* gaseous CuCl(OH2), name: aquachlorocopper: ωB97M-V//ωB97X-D3(BJ) Cl 3p share of the orbital emptied by vertical ionization 56 %, Cu 3d share of the orbital emptied by vertical ionization 42 %, root-mean-square radius of the orbital emptied by vertical ionization 1.5 Å
* gaseous LaCl3(PH3), name: trichloro(phosphine)lanthanum: ωB97M-V//ωB97X-D3(BJ) Cl 3p share of the orbital emptied by vertical ionization 82 %, P 3p share of the orbital emptied by vertical ionization 11 %, root-mean-square radius of the orbital emptied by vertical ionization 2.8 Å
* gaseous CaCl2, name: calcium dichloride: ωB97M-V//ωB97X-D3(BJ) Cl 3p share of the orbital emptied by vertical ionization 99 %, root-mean-square radius of the orbital emptied by vertical ionization 2.6 Å
* gaseous BHFCl, name: chlorofluoroborane: ωB97M-V//ωB97X-D3(BJ) Cl 3p share of the orbital emptied by vertical ionization 82 %, H 1s share of the orbital emptied by vertical ionization 11 %, root-mean-square radius of the orbital emptied by vertical ionization 1.4 Å
* gaseous TaCl5(NHMe2), name: pentachloro(dimethylamine)tantalum: ωB97M-V//ωB97X-D3(BJ) Cl 3p share of the orbital emptied by vertical ionization 100 %, root-mean-square radius of the orbital emptied by vertical ionization 2.5 Å
* gaseous SnCl2(OMe2), name: dichloro(dimethyl ether)tin: ωB97M-V//ωB97X-D3(BJ) Cl 3p share of the orbital emptied by vertical ionization 43 %, Sn 5s share of the orbital emptied by vertical ionization 31 %, Sn 5p share of the orbital emptied by vertical ionization 21 %, root-mean-square radius of the orbital emptied by vertical ionization 2.1 Å
* gaseous Ga(SiCl3)Cl2, name: dichloro(trichlorosilyl)gallium: ωB97M-V//ωB97X-D3(BJ) Cl 3p share of the orbital emptied by vertical ionization 67 %, Si 3p share of the orbital emptied by vertical ionization 11 %, Ga 4s share of the orbital emptied by vertical ionization 6 %, Ga 4p share of the orbital emptied by vertical ionization 6 %, Si 3s share of the orbital emptied by vertical ionization 5 %, share of the orbital emptied by vertical ionization that lies outside the free atoms' occupied shells 6 %
* gaseous BCl(OH)2, name: chlorodihydroxyborane: ωB97M-V//ωB97X-D3(BJ) Cl 3p share of the orbital emptied by vertical ionization 83 %, O 2p share of the orbital emptied by vertical ionization 16 %, root-mean-square radius of the orbital emptied by vertical ionization 1.5 Å